First-principles data

cubic Fe2NbSn [No. 225] by DFT-r2SCAN -> 3d-projected electron count per Fe site in the occupied bands 6.9, Fe 3d-band center vs. EF (occupied states) -2.32 eV, 4d-projected electron count per Nb site in the occupied bands 4.4, Nb 4d-band center vs. EF (occupied states) -2.83 eV, 5s-projected electron count per Sn site in the occupied bands 1.3, Sn 5s-band center vs. EF (occupied states) -9.19 eV